First-principles data

Compound & Space group & Case & Theory & Remark & Result \\
\hline
AlN (aluminum nitride) & F-43m & in tension along [110], other stresses relaxed & DFT-r2SCAN & - & length of the most stretched Al–N bond at 12.5% tensile strain 1.970 Å; length of the most stretched Al–N bond at 15% tensile strain 1.985 Å; length of the most stretched Al–N bond at 17.5% tensile strain 1.994 Å; length of the most stretched Al–N bond at 18.6% tensile strain 1.998 Å; length of the most stretched Al–N bond at 20% tensile strain 2.000 Å \\
rutile TiO2 & P42/mnm & Al on Ti's site next to F on O's site, charge +1, spin 1/2, about C1 symmetry, nucleus: O with 2 Ti at 1.87 to 2.03 Å and 1 Al at 1.93 Å, 2.66 Å from the atom with the most spin & PBEsol on HSE06 geometries & - & isotropic hyperfine interaction with the oxygen-17 nucleus -2.80 MHz; uniaxial hyperfine constant b of the oxygen-17 nucleus (A∥ = a + 2b) -6.61 MHz; electric quadrupole interaction constant eQV_zz/h of O-17 -1.55 MHz; site spin magnetisation (Voronoi-cell integration) 0.041 electrons \\
decomposition of chemisorbed or physisorbed CH2C(C)NH2 to surface-bound CHC(C)NH2 and H on Co/Si-terminated CoSi2(110) & - & - & optB88-vdW//rev-vdW-DF2 & the same calculation in rev-vdW-DF2 missed its lab check & E_TS − E_IS, with the adsorbed reactant as initial state 0.48 eV \\
o-hafnium oxide & Pca21 & Ta_Hf-Y_Hf pair, charge -1, spin 1/2, about C1 symmetry, nucleus: Y with 7 O at 2.19 to 2.35 Å, part of the defect, 3.7 Å from the atom with the most spin & r2SCAN on HSE06 geometries & hardly checked against measurements for such a metal; the electron may be partly the host's own; the isotropic part lacks core polarization & ⁸⁹Y isotropic hyperfine coupling constant -0.11 MHz; ⁸⁹Y dipolar hyperfine coupling constant T (A∥ = A_iso + 2T) -0.09 MHz \\
Ge(100)-(2×1), with one SH and one H on each dimer, and every SH on the same side of the row & - & band of the S-H stretch of weakly hydrogen-bonded SH bonded to Ge (one mode per cell) at the reacting site before the step S-H* + SiMe3(NMe2) → S-SiMe3* + HNMe2, 1.3 nm² cell & rev-vdW-DF2 & - & average length of the stretching bonds 1.363 Å \\
clean GaSb(110) surface & - & etch step XeF2(g) → 2 F (each on 1 Ga) + Xe (near the surface, with no covalent bond to it) (XeF2 breaking its Xe-F bond), 1.58 nm² cell & r2SCAN+rVV10 & - & zero-point energy difference, product minus isolated reactants 0.01 eV \\
HfSiO4 & I41/amd & F on O's site next to N on O's site, charge -1, spin 1/2, about Cs symmetry, nucleus: F with 2 Hf at 2.04 to 2.29 Å, part of the defect, 2.57 Å from the atom with the most spin & DFT-HSE06 & this charge is never the stable one; in a test radical the isotropic part was over 25% off the all-electron value & isotropic ¹⁹F hyperfine coupling constant -3.96 MHz; axial component b of the fluorine-19 hyperfine interaction (A∥ = a_iso + 2b) 1.03 MHz \\
antiferrodistortive strontium titanate & - & point defect Ir_Ti, charge 0, spin 1/2, about C1 symmetry, nucleus: O with 1 Ir at 1.95 Å, 1 Ti at 2.00 Å and 3 Sr at 2.65 to 2.77 Å, 1.95 Å from the atom with the most spin & PBEsol on HSE06 geometries & some of the distortion may be the host's own & isotropic hyperfine interaction with the oxygen-17 nucleus -2.94 MHz; uniaxial hyperfine constant b of the oxygen-17 nucleus (A∥ = a + 2b) -15.7 MHz; electric quadrupole interaction constant eQV_zz/h of O-17 -4.69 MHz; site spin magnetisation (Voronoi-cell integration) 0.107 electrons \\
sapphire (alumina) & - & point defect Nb_Al, charge +1, spin 1/2, about C1 symmetry, nucleus: Nb with 6 O at 1.90 to 2.09 Å, part of the defect and with the most spin & DD-PBE0 on HSE06 geometries & transition-metal guests' couplings missed their lab check; much of the isotropic part may be the PAW potential's error; the PAW potential put a test molecule's isotropic part far off; the orbital term is left out, and may be large & isotropic HFCC of niobium-93 -283 MHz \\
amorphous Si40O70 (SiOₓ, x = 1.75) & - & one HF molecule, at one cell's lowest site, centred 2.57 Å from the nearest atom of the undisturbed glass, closest contact H to O 1.64 Å & r2SCAN+rVV10 & not checked against measurements; the glass is a bond-switching model & ΔE_sol (free gas → dissolved state, negative if exothermic) -0.57 eV; zero-point correction to the dissolution energy 0.08 eV \\
α-cristobalite SiO2(101) at a hydroxyl coverage of 4.9 nm⁻² (one OH per silanol Si) & - & reaction O-Ta(NtBu)(NMe2)2* + NH3 → O-Ta(NtBu)(NH2)(NMe2)* + HNMe2 (co-reactant's ligand exchange; following O-H* + Ta(NtBu)(NMe2)3 → O-Ta(NtBu)(NMe2)2* + HNMe2; the grafted Ta is bonded to one O of the surface), 1.63 nm² cell & HSE06-D3(BJ)//r2SCAN+rVV10 & r2SCAN+rVV10 missed its lab check on barriers; a lower path may exist & activation energy from the adsorbed state 0.91 eV; ΔE_TS (vs. separated reactants) 0.32 eV; ΔE‡_rev (adsorbed products → TS) 0.65 eV; overall activation energy (maximum energy increase from any state to any later state, including desorption) 0.91 eV \\
alpha-quartz germanium dioxide & - & point defect Al_Ge, charge 0, spin 1/2, about C1 symmetry, nucleus: Ge with 4 O at 1.71 to 1.75 Å, 3.48 Å from the atom with the most spin & DD-PBE0 on HSE06 geometries & HSE06, which gave the structure, may spread the hole too far; the isotropic part lacks core polarization & ⁷³Ge Fermi contact hyperfine interaction 0.59 MHz; ⁷³Ge axial hyperfine parameter b (defined by A∥ = a + 2b) -0.06 MHz \\
gaseous Ti(NH2)2F2 & - & - & ωB97X-D3(BJ) & - & magnitude of the dipole moment 3.05 D \\
substitutional Mo (Ni site) at the (101) twin boundary of NiSi in the MnP structure & - & 0.99 solute atoms per nm² & r2SCAN + Landauer transport & this method missed its lab check on pure metals' clean boundaries; a lower structure may exist; what a magnetic solute adds depends strongly on the functional; the functionals differ on the solute's moment; may not be converged & excess specific resistance relative to the clean boundary 0.15 fΩ m²; specific resistance 1.83 fΩ m²; mean electron reflection probability 53.3 %; Landauer conductance per unit area 0.2914 ×10¹⁵ S/m² \\
zinc-blende gallium phosphide & - & Cd_Ga-V_P pair, charge +2, atom: Cd with 3 P at 2.45 Å, part of the defect & r2SCAN ΔSCF & such values missed their lab check, which had only other elements; one k-point can split like atoms by about 0.3 eV & Cd 3d core-level binding energy shift relative to substitutional Cd on the Ga site in charge state -1 1.48 eV; initial-state component of the Cd 3d XPS chemical shift, referenced to cadmium substituting for gallium in the -1 charge state 1.34 eV; final-state screening term in ΔE_B(Cd 3d) relative to Cd_Ga(q = -1) 0.14 eV \\
Mo-for-Co substitution at the coincidence-site-lattice interface of CoSi2(111) (Si-terminated) and TaN(0001) (WC-type, Ta-terminated) & - & substituting on the most open Co site, one solute atom per 0.86 nm², matched at 7:12 surface cells, rotated by 10.9°, TaN strained by -2.2% and -2.2% & DFT-r2SCAN & not checked against measurements; an idealized interface, with no sites tried inside the TaN & segregation energy from its most stable form, off the lattice sites beside an empty Co site, in bulk CoSi2 (negative if bound) -1.30 eV \\
Ga2O3 in the amorphous state & - & O atom (bonded to 4 Ga; 2.97 Å from the defect) at interstitial H (charge -1; as H on metal; nearest metals Ga at 1.6 Å, Ga at 2.0 Å, Ga at 2.7 Å, Ga at 2.9 Å and Ga at 2.9 Å) & DFT-r2SCAN & not checked against measurements; a learned potential made the glass; usually not the lowest form at this charge; without the cell's charged background, about 0.2 eV higher per unit of positive charge; with the core hole its sign may differ & initial-state chemical shift of the O 1s binding energy from its mean in the defect-free film 0.00 eV; defect-induced initial-state shift in the O 1s binding energy of the same atom -0.18 eV \\
H at an interstitial site near the interface between the MoS2 monolayer and its amorphous Al2O3 overlayer & - & 0.4 Å into the monolayer MoS2 from interface 2, bonded to 1 S at charge +1, bonded to 1 S at charge -1 & r2SCAN+rVV10 & one site in one model; the same calculation in HSE06 missed its lab check & effective U for charge state 0 0.20 eV \\
Si2Cl6 adsorbed on Ni-terminated δ-Ni2Si(100) (axes b < a < c) precovered with 22.9 Ni per nm² & - & 1.05 nm² cell & rev-vdW-DF2 & this method missed its lab check on clean surfaces & E_ads (negative if bound) -1.20 eV; shift in adsorption energy vs. the clean surface (positive if weaker) -0.10 eV \\
insertion channel of the gas-phase SiHCl + SiH3N(CH3)2 reaction leading to CH3N(CH3)SiH2SiH2Cl & - & - & r2SCAN-D4//ωB97X-D3(BJ) & - & molar reaction enthalpy Δ_rH at T = 298 K -203.8 kJ mol⁻¹ \\
a-In-Ga-O (cation ratio In:Ga = 3:1) & - & O atom (bonded to 2 In and 1 Ga at 1.87 to 2.24 Å), defect-free, quenched sample 6 & DFT-r2SCAN & such values missed their lab check; a learned potential made the glass & electric quadrupole coupling constant C_Q of the O-17 nucleus 4.12 MHz; quadrupolar asymmetry parameter η_Q 0.77 \\
reaction Ir(cod)Cp(g) + 67/4 O2(g) → Ir(s) + 12 CO2(g) + CO(g) + 17/2 H2O(g) & - & cod: 1,5-cyclooctadiene & ωB97M(2) with measured sublimation enthalpies & the same calculation in ωB97M-V missed its lab check & heat of reaction at 298 K (ΔH) -71.49 eV \\
W (tungsten) & Im-3m & randomly distributed substitutional Ti on W sites, 3.0 per 100 lattice sites & DFT-PBEsol & - & rms displacement u_rms of atoms from their lattice sites 0.01 Å; ε_max, largest principal strain against the volume-matched perfect crystal, in any cell, ±2 pp 0.1 % \\
(0001)-oriented hexagonal La2O3 with a hydroxylated surface carrying 10.0 OH sites per nm² & - & surface O atom (bonded to 2 La, and to Zr of the adsorbate; 0.1 Å below the adsorbate-free surface's top heavy atom; one of 2 alike) beside the adsorbed product of the step O-H* + O-Zr(NMe2)3* → (O)2Zr(NMe2)2* + HNMe2 (earlier: Zr(NMe2)4 binds at O-H and loses NMe2 as HNMe2), coverage 0.83 per nm² & r2SCAN on r2SCAN+rVV10 geometries & one of several forms of this termination; the surface is metastable, as it has a lower form; the product may have lower forms; a little less sure, as it converged slowly & Bader charge on core-ionised O, counting the hole's positive charge -0.81 e \\